Calculated properties

Crystal  System  Theory  Remark  Result
amorphous InGaZnO₄ (a-InGaZnO₄)  O atom (bonded to 2 In, 1 Ga and 1 Zn; 3.68 Å from the defect) at interstitial H (charge -1; as H on metal; nearest metals Zn at 1.7 Å, Zn at 1.7 Å, Zn at 2.6 Å, Zn at 2.8 Å and Zn at 3.3 Å)  LAK on r2SCAN geometries  such values missed their lab check; a learned potential made the glass; usually not the lowest form at this charge; includes a lasting rearrangement of the glass  quadrupole coupling C_Q of ¹⁷O -1.67 MHz
bare monoclinic ZrO2(-111)  C atom (bonded to 2 H, C and S) of intact adsorbed EtSH, coverage 0.75 per nm²  r2SCAN ΔSCF on r2SCAN+rVV10 geometries  its lab check passed, but had no case like this  core-level C 1s binding energy (from the vacuum level of the adsorbate-free surface, calibrated to one measured line) 290.87 eV